DFT-r2SCAN run on Ce3 Ni6 Si2 (Im-3m, No. 229) finished: ε2 at 0.5 eV excluding the intraband (Drude) term = 81, ε2 at 0.75 eV excluding the intraband (Drude) term = 66, ε2 at 1 eV excluding the intraband (Drude) term = 41, ε2 at 1.25 eV excluding the intraband (Drude) term = 30, ε2 at 1.5 eV excluding the intraband (Drude) term = 33, ε2 at 2 eV excluding the intraband (Drude) term = 25
DFT-r2SCAN run on La2 Pt8 Sn1 (Amm2, No. 38) finished: ε2 at 3 eV excluding the intraband (Drude) term = 13, ε2 at 5 eV excluding the intraband (Drude) term = 6.9
DFT-r2SCAN run on C1 Dy3 In1 (Pm-3m, No. 221) finished: ε2 at 0.5 eV excluding the intraband (Drude) term = 26, ε2 at 0.75 eV excluding the intraband (Drude) term = 19, ε2 at 1 eV excluding the intraband (Drude) term = 16, ε2 at 1.25 eV excluding the intraband (Drude) term = 15, ε2 at 1.5 eV excluding the intraband (Drude) term = 15, ε2 at 2 eV excluding the intraband (Drude) term = 16
DFT-r2SCAN run on Co1 Ga1 Ge1 (Pnma, No. 62) finished: ε2 at 0.5 eV excluding the intraband (Drude) term = 48, ε2 at 0.75 eV excluding the intraband (Drude) term = 34, ε2 at 1 eV excluding the intraband (Drude) term = 26, ε2 at 1.25 eV excluding the intraband (Drude) term = 22, ε2 at 1.5 eV excluding the intraband (Drude) term = 19, ε2 at 2 eV excluding the intraband (Drude) term = 16
DFT-r2SCAN run on SrPd4Sn6 (I-42m) finished: ε2 at 0.5 eV excluding the intraband (Drude) term = 105, ε2 at 0.75 eV excluding the intraband (Drude) term = 56, ε2 at 1 eV excluding the intraband (Drude) term = 37, ε2 at 1.25 eV excluding the intraband (Drude) term = 26, ε2 at 1.5 eV excluding the intraband (Drude) term = 28, ε2 at 2 eV excluding the intraband (Drude) term = 22
DFT-r2SCAN run on P3 Si1 Sn1 (Pnma, No. 62) finished: ε2 at 3 eV excluding the intraband (Drude) term = 17, ε2 at 5 eV excluding the intraband (Drude) term = 14
DFT-r2SCAN run on In3 Ir1 Si2 Y3 (P-62m, No. 189) finished: ε2 at 0.5 eV excluding the intraband (Drude) term = 15, ε2 at 0.75 eV excluding the intraband (Drude) term = 4.9, ε2 at 1 eV excluding the intraband (Drude) term = 7.9, ε2 at 1.25 eV excluding the intraband (Drude) term = 16, ε2 at 1.5 eV excluding the intraband (Drude) term = 17, ε2 at 2 eV excluding the intraband (Drude) term = 21
DFT-r2SCAN run on Ge2 N1 Sr2 Tc2 (C2/m, No. 12) finished: ε2 at 3 eV excluding the intraband (Drude) term = 12, ε2 at 5 eV excluding the intraband (Drude) term = 4.9
DFT-r2SCAN run on Hf8Pd3Ag (P4/mmm) finished: ε2 at 3 eV excluding the intraband (Drude) term = 17, ε2 at 5 eV excluding the intraband (Drude) term = 10
DFT-r2SCAN run on Ta2Mn (Cmcm) finished: ε2 at 0.5 eV excluding the intraband (Drude) term = 29, ε2 at 0.75 eV excluding the intraband (Drude) term = 35, ε2 at 1 eV excluding the intraband (Drude) term = 36, ε2 at 1.25 eV excluding the intraband (Drude) term = 37, ε2 at 1.5 eV excluding the intraband (Drude) term = 37, ε2 at 2 eV excluding the intraband (Drude) term = 33
DFT-r2SCAN run on Au1 Pd1 Sc1 Zr1 (F-43m, No. 216) finished: ε2 at 3 eV excluding the intraband (Drude) term = 6.5, ε2 at 5 eV excluding the intraband (Drude) term = 10
DFT-r2SCAN run on La1 Sc2 Se4 (Cmcm, No. 63) finished: ε2 at 0.5 eV excluding the intraband (Drude) term = 13, ε2 at 0.75 eV excluding the intraband (Drude) term = 13, ε2 at 1 eV excluding the intraband (Drude) term = 6.0, ε2 at 1.25 eV excluding the intraband (Drude) term = 3.7, ε2 at 1.5 eV excluding the intraband (Drude) term = 1.5, ε2 at 2 eV excluding the intraband (Drude) term = 0.69